DFT results

Task: estimate the HSE06 on r²SCAN geometries result for an In atom (neighbours O at 2.07, 2.23, 2.23, 2.23 and 2.25 Å; H at 1.87 Å; nearest metal Ga at 3.02 Å; 1.87 Å from the defect) at interstitial H (charge -1; as H on metal; nearest metals Ga at 1.9 Å, In at 1.9 Å, Ga at 3.2 Å, Ga at 3.2 Å and Ga at 3.4 Å) in amorphous InGaZnO4 (remark: such values missed their lab check, which had only other elements; a learned potential made the glass; usually not the lowest form at this charge; includes a lasting rearrangement of the glass).
Answer: quadrupole coupling constant C_Q of ¹¹⁵In 181 MHz and asymmetry parameter η of the electric field gradient tensor 0.23